Computed values

crystal & system & method & remark & C_Q (e²qQ/h) of ¹¹⁵In [MHz] & η (EFG) \\
\hline
InGaZnO$_{4}$ quenched into the amorphous state at 3 K ps⁻¹ & In atom (bonded to 5 O; 3.78 Å from the defect) at an O vacancy (charge 0; the missing O was bonded to 2 Ga and 1 Zn; nearest metals Ga at 1.4 Å, Zn at 1.4 Å, Ga at 2.1 Å, Zn at 3.5 Å and Zn at 3.6 Å) & r²SCAN & such values missed their lab check, which had only other elements; a learned potential made the glass; the sign means little, as η is near 1 & -142 & 0.98 \\